First-principles data

formula & symmetry & functional & remark & effective mass of electrons [m0] \\
\hline
CaPdF6 & Fm-3m & PBEsol & doubtful & 1.62 \\
aluminum gallium telluride AlGaTe5 & I-4, tetragonal & r2SCAN & - & 0.43 \\
HfZrTiSeS5 & Cm & rVV10 & doubtful & 0.82 \\
ordered Sc0.25Ga0.5Al0.25N & P3m1, trigonal & SCAN & - & 0.24 \\
ordered CsYMg0.5Zn0.5Se3 & Amm2, orthorhombic & vdW-DF3-opt2 & - & 0.57 \\
ordered Sc0.25Ga0.25Al0.5N & P2/m, monoclinic & PBEsol & - & 0.30 \\
ordered LaAl0.5Ga0.5O3 & R-3, rhombohedral & vdW-DF3-opt2 & - & 1.62 \\
ordered Ga0.5Al0.5BN2 & Cm, monoclinic & TASK & - & 0.43 \\
LiHf2N3 & P-3m1 & PBEsol & - & 0.59 \\
magnesium indium aluminum selenide MgInAlSe4 & I-4, tetragonal & mTASK & - & 0.39 \\
ordered Sr0.5Ca0.5BiBS4 & Cm, monoclinic & PBEsol & - & 0.36 \\
AgF2H & P6_3/mmc, hexagonal & PBEsol & - & 0.55 \\
strontium magnesium selenide Sr2MgSe3 & Immm, orthorhombic & r2SCAN & doubtful & 0.40 \\
Be3CdSe2Te2 & Fmm2, orthorhombic & r2SCAN+D3(BJ)-ATM & - & 0.36 \\
ordered Mg0.2Hg0.4Zn0.4S & Imm2, orthorhombic & PBEsol & - & 0.12 \\
ordered ZnSn0.5Si0.5Sb1.5P0.5 & P1, triclinic & PBEsol & doubtful: the gap is so narrow that the bands may be inverted & 0.13 \\
Ag2CdSiSTe3 & Cm, monoclinic & r2SCAN & - & 0.12 \\
Ga2SnSi3O11 & P1, triclinic & rVV10 & - & 0.55 \\
BaGe2Te3 & P-3m1 & revTPSS & - & 0.17 \\
LiHgSeI & R3m, rhombohedral & HSE06 & - & 0.09 \\
BeGaAlSe4 & I-4 & TASK & doubtful & 0.42 \\
HfZrTiTeS5 & P1, triclinic & r2SCAN+rVV10 & doubtful & 0.67 \\
Ca2Al4SeS7 & Pm & TPSS & doubtful & 0.69 \\
potassium sodium magnesium hydride KNa2MgH5 & Immm, orthorhombic & TASK & - & 0.61 \\